Calculations on Hf2ZrPt (space group P4/mmm, No. 123) with r2SCAN yield a mean net atomic charge of Hf from Bader analysis of 0.73 e, a mean net atomic charge of Zr from Bader analysis of 0.46 e and a mean net atomic charge of Pt from Bader analysis of -1.92 e.
With r2SCAN, we obtain for LaRuPtGa2 (space group P4/nmm, No. 129) a mean net atomic charge of La from Bader analysis of 1.59 e, a mean net atomic charge of Ru from Bader analysis of -0.84 e, a mean net atomic charge of Pt from Bader analysis of -1.41 e and a mean net atomic charge of Ga from Bader analysis of 0.33 e.
With r2SCAN, we obtain for BaAgCuS2 (space group Cmme, No. 67) a mean net atomic charge of Ag from Bader analysis of 0.33 e, a mean net atomic charge of Ba from Bader analysis of 1.47 e, a mean net atomic charge of Cu from Bader analysis of 0.36 e and a mean net atomic charge of S from Bader analysis of -1.08 e.
With r2SCAN, we obtain for K2CeAs2O6 (space group P-3m1) a mean net atomic charge of K from Bader analysis of 0.85 e, a mean net atomic charge of Ce from Bader analysis of 2.44 e, a mean net atomic charge of As from Bader analysis of 1.72 e and a mean net atomic charge of O from Bader analysis of -1.26 e.
With r2SCAN, we obtain for LaRhSi (space group Pnma, No. 62) a mean net atomic charge of La from Bader analysis of 1.32 e, a mean net atomic charge of Rh from Bader analysis of -1.08 e and a mean net atomic charge of Si from Bader analysis of -0.24 e.
Calculations on Pt2AuIn (space group P4/mmm, No. 123) with r2SCAN yield a mean net atomic charge of Pt from Bader analysis of -0.44 e, a mean net atomic charge of Au from Bader analysis of -0.22 e and a mean net atomic charge of In from Bader analysis of 1.10 e.
Calculations on Bi2CdO6 (space group P321, No. 150) with r2SCAN yield a mean net atomic charge of Bi from Bader analysis of 2.61 e, a mean net atomic charge of Cd from Bader analysis of 1.42 e and a mean net atomic charge of O from Bader analysis of -1.11 e.
Calculations on HfNi2Ga5 (space group I4/mmm) with r2SCAN yield a mean net atomic charge of Hf from Bader analysis of 1.31 e, a mean net atomic charge of Ni from Bader analysis of -0.38 e and a mean net atomic charge of Ga from Bader analysis of -0.11 e.
Calculations on Rb2YbNb2O7 (space group I4/mmm) with r2SCAN yield a mean net atomic charge of Rb from Bader analysis of 0.85 e, a mean net atomic charge of Yb from Bader analysis of 1.86 e, a mean net atomic charge of Nb from Bader analysis of 2.80 e and a mean net atomic charge of O from Bader analysis of -1.31 e.
Calculations on sillimanite-type lithium zinc fluorosulfate with r2SCAN yield a mean net atomic charge of Li from Bader analysis of 0.92 e, a mean net atomic charge of Zn from Bader analysis of 1.50 e, a mean net atomic charge of S from Bader analysis of 4.12 e, a mean net atomic charge of O from Bader analysis of -1.43 e and a mean net atomic charge of F from Bader analysis of -0.81 e.
With r2SCAN, we obtain for Wadsley–Roth Nb9VO25 a mean net atomic charge of Nb from Bader analysis of 2.91 e, a mean net atomic charge of V from Bader analysis of 2.31 e and a mean net atomic charge of O from Bader analysis of -1.14 e.
With r2SCAN, we obtain for LaIrSn (space group Pnma, No. 62) a mean net atomic charge of La from Bader analysis of 1.45 e, a mean net atomic charge of Ir from Bader analysis of -1.61 e and a mean net atomic charge of Sn from Bader analysis of 0.15 e.
With r2SCAN+rVV10, we obtain for Sn3Te (space group P4/mmm, No. 123) a mean net atomic charge of Sn from Bader analysis of 0.21 e and a mean net atomic charge of Te from Bader analysis of -0.64 e.
With r2SCAN, we obtain for Ba3Ag3Sn (space group C2/m) a mean net atomic charge of Ba from Bader analysis of 1.19 e, a mean net atomic charge of Ag from Bader analysis of -0.88 e and a mean net atomic charge of Sn from Bader analysis of -0.95 e.
Calculations on Au2Bi (space group Fd-3m, No. 227) with r2SCAN yield a mean net atomic charge of Au from Bader analysis of -0.28 e and a mean net atomic charge of Bi from Bader analysis of 0.56 e.
With r2SCAN, we obtain for ZnHfN2 (space group P3m1, No. 156) a mean net atomic charge of Zn from Bader analysis of 1.08 e, a mean net atomic charge of Hf from Bader analysis of 2.43 e and a mean net atomic charge of N from Bader analysis of -1.75 e.
With r2SCAN+rVV10, we obtain for Ba2AuSe (space group Cmcm) a mean net atomic charge of Ba from Bader analysis of 1.32 e, a mean net atomic charge of Au from Bader analysis of -1.20 e and a mean net atomic charge of Se from Bader analysis of -1.45 e.
With r2SCAN, we obtain for ZrMn3Pt12 (space group P4/mmm, No. 123) a mean net atomic charge of Zr from Bader analysis of 1.95 e, a mean net atomic charge of Mn from Bader analysis of 1.12 e and a mean net atomic charge of Pt from Bader analysis of -0.44 e.
Calculations on AgMnSnSe4 (space group Imma, No. 74) with r2SCAN yield a mean net atomic charge of Ag from Bader analysis of 0.35 e, a mean net atomic charge of Mn from Bader analysis of 1.20 e, a mean net atomic charge of Sn from Bader analysis of 1.36 e and a mean net atomic charge of Se from Bader analysis of -0.73 e.
With r2SCAN+U+rVV10, we obtain for C12H20CoN2O12 (space group P-1, No. 2) a mean net atomic charge of N from Bader analysis of -0.70 e, a mean net atomic charge of H from Bader analysis of 0.44 e, a mean net atomic charge of Co from Bader analysis of 1.50 e, a mean net atomic charge of C from Bader analysis of 0.44 e and a mean net atomic charge of O from Bader analysis of -1.18 e.
Calculations on BaSm2S4 (space group Pnma, No. 62) with r2SCAN+rVV10 yield a mean net atomic charge of Ba from Bader analysis of 1.49 e, a mean net atomic charge of Sm from Bader analysis of 1.96 e and a mean net atomic charge of S from Bader analysis of -1.35 e.
Calculations on RaYbAgSe3 (space group Cmcm) with r2SCAN+rVV10 yield a mean net atomic charge of Ag from Bader analysis of 0.15 e, a mean net atomic charge of Ra from Bader analysis of 1.49 e, a mean net atomic charge of Yb from Bader analysis of 1.74 e and a mean net atomic charge of Se from Bader analysis of -1.13 e.
With r2SCAN, we obtain for NbRuB (space group P-62m) a mean net atomic charge of Nb from Bader analysis of 1.44 e, a mean net atomic charge of Ru from Bader analysis of -0.55 e and a mean net atomic charge of B from Bader analysis of -0.90 e.
With r2SCAN, we obtain for Sc5As4S (space group I4/m, No. 87) a mean net atomic charge of Sc from Bader analysis of 1.68 e, a mean net atomic charge of As from Bader analysis of -1.73 e and a mean net atomic charge of S from Bader analysis of -1.49 e.